Calculated properties

Crystal; Symmetry; Case; Functional; Remark; Substitution energy [eV]
NiAgCu2In2; No. 156; Pd atom occupying an Ag lattice site, on 1 of 6 sublattice sites; DFT-LDA; doubtful: it includes the strain energy of another functional's geometry; -0.68
Mg2Cd3Se5; I-4m2; Bi substituting for Se (site 1 of 3), 1 in 25; DFT-LDA; doubtful: it includes the strain energy of another functional's geometry; 2.70
Nb2TiMoC4; No. 119; Fe atom occupying a Mo lattice site, on 1 of 4 sublattice sites; r2SCAN+rVV10; -; 1.73
Mo4S2Se3Te3; No. 1; I atom occupying a Te lattice site (site 2 of 3), on 1 of 6 sublattice sites; rVV10; doubtful: it relaxed to a cell whose proportions differ from the given one's by over 8%; 0.45
In6P3As2Sb; No. 1; Te atom occupying an As lattice site, on 1 of 6 sublattice sites; WC; doubtful: it includes the strain energy of another functional's geometry; 0.40
TiTaCN; No. 160; O atom occupying a C lattice site, on 1 of 7 sublattice sites; r2SCAN meta-GGA; -; -2.37
HfZr5P6; No. 12; Ti atom occupying a Zr lattice site (site 3 of 3), on 1 of 15 sublattice sites; HSE06 hybrid DFT; -; 0.84
ordered Mg0.5Zn0.5Ga3; No. 123; Si atom occupying a Ga lattice site (next to 8 Ga, 2 Mg and 2 Zn), on 1 of 24 sublattice sites; HSE06 hybrid DFT; -; 0.76
α-MoB2; No. 191; Al atom occupying a Mo lattice site, on 1 of 8 sublattice sites; r2SCAN meta-GGA; -; 0.54
Ca3RhZn3; P-1; Cu substituting for Zn (3-fold site), 1 in 12; rev-vdW-DF2; doubtful: it includes the strain energy of another functional's geometry; 0.67
Mg3BN3; No. 123; Sn atom occupying a B lattice site, on 1 of 4 sublattice sites; PET-OMat-S (machine-learned potential); -; 5.62
RbCu4Se3; No. 123; Cd atom occupying a Cu lattice site, on 1 of 16 sublattice sites; DFT (PBEsol); -; -0.19